Calculated properties

A carbon interstitial defect in monoclinic hafnium oxide in No. 14 (charge +3, spin 1/2, about C1 symmetry, nucleus: Hf with 7 O at 2.01 to 2.33 Å, 4.52 Å from the atom with the most spin) was studied in r2SCAN on HSE06 geometries (remark: this charge is never the stable one; the isotropic part lacks core polarization), where its ¹⁷⁷Hf Fermi contact hyperfine interaction equals 13.0 MHz and its ¹⁷⁷Hf anisotropic hyperfine parameter b (A∥ = a + 2b) equals 0.95 MHz.